DFT results

According to one-shot HSE06 on r2SCAN+rVV10 orbitals and geometries, a free-standing (111) film of 5 cation layers cut from cubic (Fm-3m) HfO2 (with 2 × (O replaced by NH) on each face per 44 Å² cell) (remark: not checked against measurements; the film left that phase as it relaxed, and what it became depends on the search) has an excess energy per surface area (mean of both faces, relative to the crystal and free NH3 and H2O at 0 K) of 1.512 J/m² and an energy relative to the bulk monoclinic (P21/c) phase and free NH3 and H2O at 0 K of 653.4 meV per cation.